Simulation summary

Crystal	Symmetry	Case	Theory	Density of states within about 0.2 eV of the Fermi level [states/eV per atom]
TaMo	-	thin film exposing the (010) face, ~9 Å thick ({110} of the parent cubic lattice), outermost Ta replaced by W	r2SCAN	0.696
PtPdGeSi	Pmn21	-	SCAN	0.236